{"formula": "intermetallic ThMn2Co3", "sg": "#191", "xc": "OFR2", "ΔEf [eV/atom]": -0.12}
{"formula": "La2HgS4", "sg": "I-42d", "xc": "DFT (r2SCAN)", "ΔEf [eV/atom]": -1.78}